r2SCAN+rVV10 predicts that W2C (010) on MgPdF6 (01-12) has a shortest nearest-neighbor distance across the interface of 2.02 Å and a dipole potential step across the interface of -3.23 eV.